Simulation summary

## O9 Se1 Th1 V2 (space group Pbcm, No. 57)
r²SCAN results
average net Bader charge per Th atom: 2.95 e
average net Bader charge per V atom: 2.31 e
average net Bader charge per Se atom: 2.14 e
average net Bader charge per O atom: -1.08 e

## CuCoMnO4 (space group C2221)
r2SCAN+U results
average net Bader charge per Cu atom: 1.23 e
average net Bader charge per Co atom: 1.40 e
average net Bader charge per Mn atom: 2.00 e
average net Bader charge per O atom: -1.16 e

## Cs1 Cu3 Na2 P2 (space group R-3m, No. 166)
r²SCAN results
average net Bader charge per Cs atom: 0.71 e
average net Bader charge per Na atom: 0.83 e
average net Bader charge per Cu atom: -0.02 e
average net Bader charge per P atom: -1.15 e

## Eu1 La2 Pb3 Pt3 (space group Amm2, No. 38)
r²SCAN results
average net Bader charge per La atom: 1.53 e
average net Bader charge per Eu atom: 1.33 e
average net Bader charge per Pt atom: -1.37 e
average net Bader charge per Pb atom: -0.09 e

## Al1 Ru1 Sc4 (space group C2/c, No. 15)
r²SCAN results
average net Bader charge per Sc atom: 1.23 e
average net Bader charge per Ru atom: -2.58 e
average net Bader charge per Al atom: -2.32 e

## La6CoRu (space group R-3)
r²SCAN results
average net Bader charge per La atom: 0.63 e
average net Bader charge per Co atom: -1.77 e
average net Bader charge per Ru atom: -2.04 e

## Ag1 Au1 F8 H2 (space group C2/m, No. 12)
r2SCAN+rVV10 results
average net Bader charge per Ag atom: 0.94 e
average net Bader charge per Au atom: 2.15 e
average net Bader charge per H atom: 0.75 e
average net Bader charge per F atom: -0.57 e

## RaLaCuS3 (space group Cmcm)
r2SCAN+rVV10 results
average net Bader charge per Ra atom: 1.52 e
average net Bader charge per La atom: 1.87 e
average net Bader charge per Cu atom: 0.40 e
average net Bader charge per S atom: -1.27 e

## Ca2 Mo1 Np1 O6 (space group P2<sub>1</sub>/c, No. 14)
r2SCAN+U results
average net Bader charge per Ca atom: 1.60 e
average net Bader charge per Np atom: 2.61 e
average net Bader charge per Mo atom: 2.01 e
average net Bader charge per O atom: -1.30 e

## BaZnMnTe3 (space group Cmcm)
r2SCAN+rVV10 results
average net Bader charge per Ba atom: 1.40 e
average net Bader charge per Zn atom: 0.55 e
average net Bader charge per Mn atom: 1.06 e
average net Bader charge per Te atom: -1.00 e

## Al2 Si2 Sr1 (space group P6<sub>3</sub>/mmc, No. 194)
r²SCAN results
average net Bader charge per Sr atom: 1.38 e
average net Bader charge per Al atom: 1.82 e
average net Bader charge per Si atom: -2.51 e

## Cu4OF5 (space group P2/c)
r2SCAN+U results
average net Bader charge per Cu atom: 1.21 e
average net Bader charge per O atom: -1.10 e
average net Bader charge per F atom: -0.75 e

## O18 P4 V2 Zn3 (space group Fmm2, No. 42)
r²SCAN results
average net Bader charge per Zn atom: 1.46 e
average net Bader charge per V atom: 2.34 e
average net Bader charge per P atom: 3.89 e
average net Bader charge per O atom: -1.37 e

## S3 Sc1 Tl3 (space group P2<sub>1</sub>/m, No. 11)
r2SCAN+rVV10 results
average net Bader charge per Tl atom: 0.53 e
average net Bader charge per Sc atom: 1.87 e
average net Bader charge per S atom: -1.15 e

## C<sub>5</sub>H<sub>5</sub>AgClN<sub>3</sub>O<sub>3</sub> (space group P2<sub>1</sub>2<sub>1</sub>2, No. 18)
r2SCAN+rVV10 results
average net Bader charge per Ag atom: 0.67 e
average net Bader charge per C atom: 0.34 e
average net Bader charge per O atom: -0.57 e
average net Bader charge per N atom: -0.55 e
average net Bader charge per H atom: 0.25 e
average net Bader charge per Cl atom: -0.23 e

## Cs3RbK4Br8 (space group R-3m)
r2SCAN+rVV10 results
average net Bader charge per Cs atom: 0.82 e
average net Bader charge per Rb atom: 0.84 e
average net Bader charge per K atom: 0.84 e
average net Bader charge per Br atom: -0.84 e